tetragonal cesium gold tin telluride CsAuSn14Te14 (#87) by hybrid DFT (HSE06) → calculated band gap Eg 0.0 eV
cubic Sr2La2Bi3 intermetallic (#199) by r2SCAN+rVV10 → incompressibility 42 GPa
triclinic Sr8Sn7AsO24 (0 1 -1) surface (#1) by DFT (r2SCAN) → surface energy σ 1.3 J m-2
cubic lutetium indium oxide LuIn3O6 (#206) by hybrid DFT (HSE06) → calculated minimum direct energy gap 3.25 eV, density 7.66 g cm⁻³, energy relative to competing phases 31 meV per atom
cubic MgHf7O6N6 (#205) by DFT (r2SCAN) → magnetization M 0.0 μB per atom
rhombohedral yttrium titanium carbide YTi30C31 (#148) by DFT (r2SCAN) → magnetization M 0.0 μB per atom
hexagonal zirconium osmium gold carbide Zr36OsAu17C18 (#187) by DFT (r2SCAN) → atomic volume 17 Å^3/atom
Sr5In (Cmcm), (010) surface by RPBE → DFT (RPBE) adsorption energy for N* -0.62 eV
monoclinic sodium tantalum nitride NaTaN2 (#13) by DFT (r2SCAN) → calculated minimum direct energy gap 1.95 eV
monoclinic Y2MgNSe2F (#11) by r2SCAN+rVV10 → incompressibility 68 GPa
trigonal nickel copper aluminum germanide Ni12Cu2Al13Ge2 (0001) surface (#164), spin polarisation off by DFT (r2SCAN) → surface energy σ 0.2 J m-2
indium nitride InN, (21-30) facet by r2SCAN+rVV10 → surface energy σ 1.7 J m-2
benitoite-type BaSi4O9 (11-22) surface by DFT (r2SCAN) → surface energy σ 1.2 J m-2
cubic Fe3Pt intermetallic (#223), (2 1 0) facet by DFT (r2SCAN) → surface energy σ 2.2 J m-2
cubic PtAg3 intermetallic (#221), (1 1 1) facet by DFT (r2SCAN) → r²SCAN adsorption energy E_ads of molecularly adsorbed H2S -0.71 eV
CsErS2 (R-3m) by DFT (r2SCAN) → modulus of rigidity 29 GPa, modulus of elasticity 72 GPa